ordered Hf0.5Zr0.5O2 (space group No. 7), Ta-Sr pair (Ta_Hf–Sr_Hf), polar orthorhombic phase, Hf and Zr in alternate (001) planes, charge 0, spin 1/2, about C1 symmetry, nucleus: O with 1 O at 2.08 Å, 2 Zr at 2.20 to 2.33 Å and 2 Hf at 2.21 to 2.24 Å, 2.08 Å from the atom with the most spin; r2SCAN on HSE06 geometries (remark: this charge is never the stable one; in a test radical the isotropic part was over 25% off the all-electron value); a_iso(¹⁷O) -87.1 MHz; ¹⁷O anisotropic HFCC A_aniso (A∥ = A_iso + 2A_aniso) -58.6 MHz
bare Ru(0001), band of the O-C stretch of CH3 bonded to O (one mode per cell) at the reacting site before the step OMe* → H2C=O* + H* (earlier: OMe is adsorbed alone), 1.0 nm² cell; DFT-PBEsol (remark: not checked against measurements); absolute IR intensity A per cell (E-field perpendicular to the surface) 45 km/mol
amorphous Al2O3 surface with OH at an areal density of 7.2 nm⁻², surface O atom (bonded to H and Al, and to Hf of the adsorbate; level with the adsorbate-free surface's top heavy atom) beside intact adsorbed Hf(OtBu)4, coverage 0.45 × 10¹⁴ cm⁻²; r2SCAN ΔSCF on r2SCAN+rVV10 geometries (remark: its lab check passed, but had no case like this; one small patch, and a learned potential made the glass; the surface is metastable, as it has a lower form; partly dissociated, with a bond stretched by over 18%; a bond of the surface opens); O 1s core ionization energy (relative to the vacuum level of the surface with no adsorbate, calibrated using one experimental peak) 537.14 eV; O 1s BE shift from the substrate signal 1.11 eV; initial-state term of ΔE_B(O 1s) relative to the substrate line 0.54 eV; final-state (screening) contribution to the O 1s binding energy shift from the substrate line 0.57 eV
cubic Mo (molybdenum) (space group No. 229), B-O interstitial pair, supercell size: 108 sites; RPBE on rescaled r2SCAN geometries (remark: not checked against measurements; the interaction reaches far, so further shells and periodic images may matter; only an order of magnitude, with no vibrational entropy); log10 of the equilibrium association constant K = [XY]/([X][Y]) in dilute solution at 100 °C (pair and free-solute concentrations per host atom) 7.0; log10 of the equilibrium association constant K = [XY]/([X][Y]) in dilute solution at 400 °C (pair and free-solute concentrations per host atom) 4.2